Computed values

With DFT (PBE), we obtain for S substituting for P in In2PSb (R3m) (1 in 7) an a of 4.489 Å, a c lattice constant of 21.80 Å, an average distance from the dopant site to its 4 nearest neighbors of 2.757 Å and a volumetric strain based on volume per atom of 1.277 %.